Crystal	Space group	System	expt.	Method	Lattice constant a [Å]	Density [g/cm³]	Mean distance to the nearest neighbour [Å]	Shortest distance from Ir to its first shell of neighbours [Å]	Longest distance from Ir to its first shell of neighbours [Å]	Strain normal to the (111) plane [%]
fcc Ir	Fm-3m	+1.6% biaxial strain in the (111) plane	unstrained Ir (Fm-3m): a = 3.839 Å (293 K); unstrained Ir (fcc, Fm-3m): density = 22.42 g/cm³ (293 K)	r2SCAN	3.875	21.94	2.718	2.718	2.762	-0.865